DFT results

Calculations on the asymmetric Σ3 [1-10] tilt grain boundary with (11 11 -7)/(-1 -1 17) boundary planes in fcc Cu with r2SCAN yield a minimum Cu-Cu distance of 2.38 Å.